First-principles data

Q: What does r2SCAN+rVV10//rev-vdW-DF2 give for HCOOH* → HCOO* + H* on Ru(0001) precovered with 5.9 O/nm² (cell cross-section 1.02 nm^2) (remark: the same calculation in rev-vdW-DF2 missed its lab check on clean surfaces' barriers)?
A: The E<sub>TS</sub> − E<sub>IS</sub>, with the adsorbed reactant as initial state is 0.60 eV, the transition-state energy relative to the separately adsorbed products is 1.09 eV and the ΔE<sub>a</sub>,app (covered − clean), with gas-phase reference states is 0.09 eV.

Q: What does RPBE//rev-vdW-DF2 give for the reaction Ni(tmeda)* → Ni* + tmeda* on Al-terminated NiAl(100) (tmeda: tetramethylethylenediamine)?
A: The E<sub>TS</sub> − E<sub>IS</sub>, with the adsorbed reactant as initial state is 0.65 eV.